Calculated properties

With TASK, we obtain for Ge₅C₃ (space group I4̄2m) a calculated E_gap of 0.70 eV. With DFT (LDA), we obtain for Ca₅ZnO₆ (space group C2/m) a calculated direct band gap of 3.397 eV. With WC, we obtain for the (110) surface of SrN (space group C2/m) (9.0 Å film) a work function Φ of 2.19 eV. With DFT-PBEsol, we obtain for Ge₂SbTe₄ (space group C2/m) (remark: without LO-TO splitting) a highest optical phonon frequency at Γ of 187 cm⁻¹.